DFT results

Compound & Space group & Method & Remark & Result \\
\hline
cubic CoAl(100) grown on orthorhombic TiSi(210) & - & r²SCAN+rVV10 & - & ideal work of separation (W$_{sep}$) 5.20 J/m²; minimum interfacial distance 2.06 angstrom; contact potential across the interface 0.0137 eV \\
a-HfO$_2$ with an InIr metal gate & - & r²SCAN with HSE06 band edges & a learned potential made the glass; doubtful & Schottky barrier to the valence band 3.87 eV \\
half-Heusler YPtSb(100) grown on cubic NaF(100) & - & r²SCAN+rVV10 & - & ideal work of separation (W$_{sep}$) 0.369 J/m²; minimum interfacial distance 2.35 angstrom; interfacial dipole 1.93 eV \\
GaAs0.625Sb0.375/AlAs0.25Sb0.75 on GaAs0.625Sb0.375(110) & - & HSE06 with spin–orbit coupling & - & CBO (AlAs$_{0.25}$Sb$_{0.75}$ relative to GaAs$_{0.625}$Sb$_{0.375}$) 0.0310 eV; VBO (GaAs$_{0.625}$Sb$_{0.375}$ relative to AlAs$_{0.25}$Sb$_{0.75}$) 0.0110 eV; calculated band gap E$_g$ of GaAs$_{0.625}$Sb$_{0.375}$ 0.757 eV; calculated band gap E$_g$ of AlAs$_{0.25}$Sb$_{0.75}$ 0.799 eV \\
WGe$_2$/AlAs(110) metal-semiconductor junction & - & r2SCAN meta-GGA & - & γ$_{int}$ 1.16 J/m² \\
cubic ZrRh$_3$(110) contact to defect chalcopyrite ZnIn$_2$Se$_4$(100) & - & r²SCAN+rVV10 with HSE06 band edges & this method failed a lab check: a barrier's change between two metals on one substrate & Schottky barrier to the conduction band 0.793 eV; Schottky barrier to the valence band 1.02 eV \\
fcc Au(110) grown on monoclinic ZrTe$_3$(001) & - & r²SCAN+rVV10 & - & ideal work of separation (W$_{sep}$) 1.25 J/m²; minimum interfacial distance 2.70 angstrom; contact potential across the interface 0.143 eV \\
C2221 BaNb2O6(021) on Pbca PdS2(001) & - & r²SCAN+rVV10 & - & ideal work of separation (W$_{sep}$) 0.351 J/m²; minimum interfacial distance 2.62 angstrom; interfacial dipole -0.330 eV \\
Zr$_2$GeTe & P6$_3$/mmc, hexagonal & r2SCAN meta-GGA & - & D$_{calc}$ 7.00 g/cm³; energy relative to competing phases -22 meV/atom; atomisation energy per atom 5.40 eV atom⁻¹; total DOS at the Fermi energy 0.29 per eV per atom \\
Al$_{0.8125}$Ga$_{0.1875}$As/GaAs$_{0.4375}$Sb$_{0.5625}$ interface, strained to GaAs$_{0.8125}$Sb$_{0.1875}$ (001) & - & HSE06 with spin–orbit coupling & - & CBO (GaAs$_{0.4375}$Sb$_{0.5625}$ relative to Al$_{0.8125}$Ga$_{0.1875}$As) -0.0177 eV; VBO (Al$_{0.8125}$Ga$_{0.1875}$As relative to GaAs$_{0.4375}$Sb$_{0.5625}$) -1.07 eV; calculated band gap E$_g$ of Al$_{0.8125}$Ga$_{0.1875}$As 1.87 eV; calculated band gap E$_g$ of GaAs$_{0.4375}$Sb$_{0.5625}$ 0.777 eV \\
tetragonal PdSe(001) grown on tetragonal InGaP$_2$(100) [zincblende (110)] & - & r²SCAN+rVV10 & - & ideal work of separation (W$_{sep}$) 1.09 J/m²; minimum interfacial distance 2.30 angstrom; interfacial dipole 0.318 eV \\
orthorhombic Co$_2$Si(100) grown on cubic Nb$_3$Pt(100) & - & r²SCAN+rVV10 & - & ideal work of separation (W$_{sep}$) 5.37 J/m²; minimum interfacial distance 2.33 angstrom; contact potential across the interface 0.195 eV \\
Fm-3m Pb(110) on Fd-3m La2Zr2O7(110) & - & r²SCAN+rVV10 with HSE06 band edges & this method failed a lab check: a barrier's change between two metals on one substrate & Schottky barrier to the conduction band 1.71 eV; Schottky barrier to the valence band 3.84 eV \\
orthorhombic NiGe(101) grown on cubic Co$_2$MnSi(111) & - & r²SCAN+rVV10 & - & ideal work of separation (W$_{sep}$) 4.22 J/m²; minimum interfacial distance 2.23 angstrom; contact potential across the interface 1.06 eV \\
cubic YB$_6$(111) grown on monoclinic CaGa$_4$O$_7$(110) & - & r²SCAN+rVV10 & this method failed a lab check: work of separation & ideal work of separation (W$_{sep}$) 1.59 J/m² \\
monoclinic BiO$_2$(11-1) grown on tetragonal SnO$_2$(110) & - & r²SCAN+rVV10 & - & ideal work of separation (W$_{sep}$) 0.705 J/m²; minimum interfacial distance 2.08 angstrom; interfacial dipole -1.60 eV \\
LaOI on HfS2 & - & HSE06 with r²SCAN's spin-orbit shift & - & calculated band gap E$_g$ of HfS$_2$ 2.01 eV; calculated band gap E$_g$ of LaOI 4.50 eV \\
orthorhombic Ba$_3$P$_4$(110) grown on hexagonal ZnS(10-10) [4H polytype] & - & r²SCAN+rVV10 & - & ideal work of separation (W$_{sep}$) 0.790 J/m²; minimum interfacial distance 2.30 angstrom; interfacial dipole -1.97 eV \\
hexagonal BeO(10-10) covered by orthorhombic LaAsTe(001) & - & r²SCAN+rVV10 with HSE06 band edges & - & VBO (LaAsTe relative to BeO) 4.48 eV; CBO (LaAsTe relative to BeO) -4.66 eV \\
Pnma Co2Si(100) on P21/m HfSe3(10-1), fit 3 & - & r²SCAN+rVV10 with HSE06 band edges & this method failed a lab check: a barrier's change between two metals on one substrate & Schottky barrier to the conduction band 0.770 eV; Schottky barrier to the valence band 0.0566 eV \\
hexagonal WN(10-10) grown on tetragonal NbO$_2$(100) & - & r²SCAN+rVV10 & - & minimum interfacial distance 2.05 angstrom; interfacial dipole 1.46 eV \\
BaWN$_3$ & P2$_1$/c, monoclinic & HSE06 hybrid DFT & - & calculated smallest direct gap 2.36 eV \\
hexagonal InGaO$_3$(10-10) grown on orthorhombic BaZnOS(110) & - & r²SCAN+rVV10 & - & ideal work of separation (W$_{sep}$) 1.21 J/m²; minimum interfacial distance 1.90 angstrom; interfacial dipole 0.597 eV \\
I4/mmm NbPd3(101) on P-3m1 CaMg2As2(0001) & - & r²SCAN+rVV10 with HSE06 band edges & this method failed a lab check: a barrier's change between two metals on one substrate & Schottky barrier to the conduction band 0.662 eV; Schottky barrier to the valence band 1.18 eV \\
hexagonal Zr(10-11) grown on palmierite-type Ba$_3$V$_2$O$_8$(01-12), lattice match 3 & - & r²SCAN+rVV10 & - & minimum interfacial distance 2.08 angstrom; interfacial dipole 1.85 eV \\
perovskite NdScO$_3$(100) covered by cubic GaAs(110) & - & r²SCAN+rVV10 with HSE06 band edges & 4f levels left out & VBO (GaAs relative to NdScO$_3$) 3.04 eV; CBO (GaAs relative to NdScO$_3$) -1.77 eV \\
Amm2 BaTiO3(100) on Fm-3m CaF2(110), fit 2 & - & r²SCAN+rVV10 with HSE06 band edges & - & VBO (BaTiO$_3$ relative to CaF$_2$) 2.82 eV; CBO (BaTiO$_3$ relative to CaF$_2$) -3.16 eV \\
rhombohedral Bi$_2$Te$_2$S(0001) covered by SiC(110) [F-43m] & - & r²SCAN+rVV10 with HSE06 band edges & - & VBO (SiC relative to Bi$_2$Te$_2$S) -0.206 eV; CBO (SiC relative to Bi$_2$Te$_2$S) 1.78 eV \\
hexagonal Ti(10-10) grown on cubic CdTe(110) & - & r²SCAN+rVV10 & - & minimum interfacial distance 2.75 angstrom; interfacial dipole -0.266 eV \\
LaOI/MoSi$_2$N$_4$ van der Waals heterostructure & - & r²SCAN+rVV10 & - & interfacial binding energy (E$_b$) 14.1 meV/Å²; interlayer distance 3.55 angstrom; interfacial dipole 0.0479 eV \\
β-YSF(10-10) grown on cubic Si(110) & - & r²SCAN+rVV10 & - & ideal work of separation (W$_{sep}$) 0.717 J/m²; minimum interfacial distance 1.85 angstrom; interfacial dipole -0.774 eV \\
cubic LaSb(100) contact to cubic BaS(100) & - & r²SCAN+rVV10 with HSE06 band edges & this method failed a lab check: a barrier's change between two metals on one substrate & Schottky barrier to the conduction band 0.423 eV; Schottky barrier to the valence band 2.64 eV \\